First-principles data

Within HSE06, Ca3Mg5C16 (Fmmm) (remark: doubtful: the cell and its end members may not have kept one structure) is found to have an energy of mixing ΔE_mix (reference states: MgC2 and CaC2, both in space group P42/mnm) of 18.30 meV per atom.

Within LDA, Ca7MgC16 (Fmmm) (remark: doubtful: it includes the strain energy of another functional's geometry) is found to have an energy of mixing ΔE_mix (reference states: MgC2 and CaC2, both in space group P42/mnm) of 4.798 meV per atom.